First-principles data

compound & symmetry & system & theory & calculated band gap [eV] & experiment \\
\hline
MgCd4S2Se3 & R3m & uniaxial strain ∥ [0001]: -1.5% & HSE06 & 1.85 & - \\
InGaAl2P2Sb2 & P2 & +1.2% biaxial strain in the (001) plane & LDA & 0.18 & - \\
HfTa3Rh4 & Cm & +1.6% biaxial strain in the (001) plane & r2SCAN & 0.00 & - \\
HfCoZn & Cmcm & uniaxial strain ∥ [100]: +0.75% & rMS-RPBEl & 0.00 & - \\
gamma-P3N5 & - & - & TASK & 3.84 & P3N5 (amorphous): optical gap 5.1 eV (film, approximate value) \\
Ga3B2P5 & Imm2 & with the lattice vectors of Ga3B2As5 & r2SCAN+rVV10 & 1.16 & - \\
Zn7S4Se3 & R3m & - & HSE06 & 2.60 & - \\
Li5AgCu4 & Cmmm & under uniaxial strain of -2.25% in the [100] direction, other dimensions fixed & r2SCAN+rVV10 & 0.00 & - \\
AuF2 & Cmce & - & HSE06+D3(BJ) & 0.00 & - \\
NiZnGe & P4/nmm & - & HSE06 & 0.00 & - \\
Ba2C2Te & C2/m & - & HISS & 2.47 & - \\
In2Al2PN3 & P3m1 & - & SCAN & 0.00 & - \\
MnTiF6 & Fm-3m & uniaxial strain ∥ [111]: +1% & PBEsol+U & 3.17 & - \\
LaLuNb2O8 & Cm & biaxially strained by -2% in the (001) plane & r2SCAN & 3.48 & - \\
LuBiO3 & R-3 & - & LAK & 3.12 & - \\
GdLaON & P2/m & - & HSE06 & 0.00 & - \\